Compound & Case & Functional & Remark & Core-level Si 2p binding-energy shift (relative to the same atom without the defect) [eV] \\
\hline
model structure 3 for the SiO2-on-Si(001) system & Si atom (bonded to 1 P at 2.30 Å and 3 Si at 2.36 to 2.41 Å; bonded to the added P; 2.1 Å into the Si from the interface) at a Si dangling bond (backed by three Si, a centre of the Pb family) with P in place of the Si (charge 0; 0.8 Å into the Si from the interface) in a stack & HSE06 ΔSCF & atoms' shifts narrowly missed their lab check; one small model of the interface; the frozen core made Si's shifts 12% too large in test molecules & 0.37 \\